First-principles data

crystal, symmetry, method, remark, calculated band gap [eV]
Cu2SiSe3, "Imm2, orthorhombic", HISS, doubtful, 0.8
KRhF6, "R-3, rhombohedral", DFT-HSE06, -, 1.9